{"compound": "D03 Fe₃Ga", "system": "(311) slab", "method": "r2SCAN meta-GGA", "work function φ [eV]": 4.00}